First-principles data

* Si: silicon with 1 Ga, 1 N and 2 H added, and 1 Si removed, structure c40603: r²SCAN energy referenced to the starting point -3.65 eV